Computed values

## trigonal barium tantalum oxide BaTa2O6 in P-31m
r2SCAN results
nearest neighbours (Ta–O): 1.99 Å
nearest neighbours (Ba–O): 2.73 Å

## orthorhombic zinc gallium chromium oxide ZnGaCrO4 in Imma
r2SCAN+U results
nearest neighbours (Zn–O): 1.97 Å
nearest neighbours (Ga–O): 1.99 Å
nearest neighbours (Cr–O): 2.00 Å

## orthorhombic SrAg2GeSe4 in I222
r2SCAN+rVV10 results
nearest neighbours (Ge–Se): 2.36 Å
nearest neighbours (Ag–Se): 2.59 Å
nearest neighbours (Sr–Se): 3.26 Å

## K4Zr5O12 in P-3m1
r2SCAN results
nearest neighbours (Zr–O): 1.97 Å
nearest neighbours (K–O): 2.67 Å

## rock-salt YP
r2SCAN results
nearest neighbours (Y–P): 2.84 Å

## monoclinic Ni3(PO4)2·8H2O in C2/m
r2SCAN+U+rVV10 results
nearest neighbours (H–O): 0.98 Å
nearest neighbours (P–O): 1.54 Å
nearest neighbours (Ni–O): 2.02 Å

## tetragonal magnesium telluride MgTe in P42/mnm
r2SCAN+rVV10 results
nearest neighbours (Mg–Te): 2.77 Å

## K2ThTeO6 in Fm-3m
r2SCAN results
nearest neighbours (Te–O): 1.93 Å
nearest neighbours (Th–O): 2.29 Å
nearest neighbours (K–O): 2.99 Å

## cubic Sr4Bi3 intermetallic in I-43d
r2SCAN+rVV10 results
nearest neighbours (Sr–Bi): 3.39 Å

## orthorhombic Ag2HgGeTe2Se2 in Fmm2
r2SCAN+rVV10 results
nearest neighbours (Ge–Se): 2.40 Å
nearest neighbours (Ge–Te): 2.60 Å
nearest neighbours (Ag–Se): 2.61 Å
nearest neighbours (Hg–Se): 2.79 Å

## monoclinic sodium cerium sulfide Na2CeS3 in C2/m
r2SCAN results
nearest neighbours (Ce–S): 2.73 Å
nearest neighbours (Na–S): 2.82 Å

## chalcopyrite InAlAs2
r2SCAN+rVV10 results
nearest neighbours (Al–As): 2.45 Å
nearest neighbours (In–As): 2.63 Å

## ZnSO4 in F-43m
r2SCAN results
nearest neighbours (S–O): 1.46 Å
nearest neighbours (Zn–O): 1.91 Å

## tetragonal strontium manganese arsenide SrMn2As2 in I4/mmm
r2SCAN results
nearest neighbours (Mn–As): 2.54 Å
nearest neighbours (Sr–As): 3.38 Å

## hexagonal europium gold phosphide EuAuP in P63/mmc
r2SCAN results
nearest neighbours (Au–P): 2.48 Å
nearest neighbours (Eu–P): 3.23 Å

## orthorhombic Tb(SeO3)Cl in Pnma
r2SCAN results
nearest neighbours (Se–O): 1.67 Å
nearest neighbours (Tb–O): 2.22 Å
nearest neighbours (Tb–Cl): 2.74 Å

## rhombohedral sodium neodymium selenide NaNdSe2 in R-3m
r2SCAN+rVV10 results
nearest neighbours (Nd–Se): 2.96 Å
nearest neighbours (Na–Se): 3.03 Å

## triclinic sodium cobalt oxide Na4CoO4 in P-1
r2SCAN+U results
nearest neighbours (Co–O): 1.79 Å
nearest neighbours (Na–O): 2.28 Å

## Ca4InO5 in I4/m
r2SCAN results
nearest neighbours (Ca–O): 2.37 Å
nearest neighbours (In–O): 2.39 Å

## rhombohedral Ag3BO3 in R-3c
r2SCAN results
nearest neighbours (B–O): 1.38 Å
nearest neighbours (Ag–O): 2.13 Å

## Sr2NBr in R-3m
r2SCAN results
nearest neighbours (Sr–N): 2.63 Å
nearest neighbours (Sr–Br): 3.26 Å

## Na6PbO5 in I4mm
r2SCAN results
nearest neighbours (Pb–O): 2.11 Å
nearest neighbours (Na–O): 2.20 Å

## monoclinic magnesium beryllium telluride MgBe2Te3 in Cc
r2SCAN+rVV10 results
nearest neighbours (Be–Te): 2.44 Å
nearest neighbours (Mg–Te): 2.74 Å

## IrPSe in Pca21
r2SCAN results
nearest neighbours (P–Se): 2.33 Å
nearest neighbours (Ir–P): 2.34 Å